DFT (PBE) predicts that fluorite-type PtGa2 (Fm-3m) (remark: doubtful) has a DOS within ~0.4 eV of E_F of 0.456 states/eV per atom.
DFT (PBEsol) predicts that tetragonal Ga4InAsP4 (#82) has an effective mass of electrons of 0.08 m0.
DFT (PBEsol) predicts that a neutral vacancy on the Si sublattice (4-fold site) in rhombohedral NiCoSi4 (#166) (24-atom cell) has an average nearest-neighbor outward relaxation at the defect site of 0.022 Å and a maximum host-atom displacement of 0.068 Å.
PBE+D3(BJ) predicts that Mo substituting for W (next to 3 S and 3 Se) in W2SSe3 (P3m1) (1 in 8) has a substitutional energy of -0.29 eV.
PET-OMAD-S (machine-learned potential) gives the (1 0 0) face of D022 Al3Nb (7.6 Å film) a surface energy γ of 2.03 J/m^2.
PET-OMAD-S+D3(BJ) (machine-learned potential) predicts that monoclinic Ga4In4As7P (#6) has a mean atomic volume of 24.2 A^3/atom.
DFT-LDA gives BAl3N4 (P-43m) a lattice constant a of 4.168 Å.
r2SCAN meta-GGA predicts that AgBiMo2O8 (I-4) (remark: doubtful: it includes the strain energy of another functional's geometry) has a ΔE_f of -1.82 eV/atom.
HSE06@PBE gives the (11-20) face of rhombohedral LaNaOSe (#160) (10.0 Å film) an electron affinity (EA) of 2.16 eV.
rev-vdW-DF2 predicts that monoclinic ZrHf2STeSe4 (#8) has a mean atomic volume of 25.6 A^3/atom.
DFT (PBE) predicts that a neutral O vacancy in NiAs-type BaO (P63/mmc) (36-atom cell, Ba-rich) has a formation enthalpy of 0.66 eV.
HSE06 hybrid DFT gives Ag4Br3Cl (Pm-3m) (remark: doubtful: it includes the strain energy of another functional's geometry) an AgCl–AgBr mixing energy (Fm-3m endmembers as reference) of 3.515 meV atom⁻¹.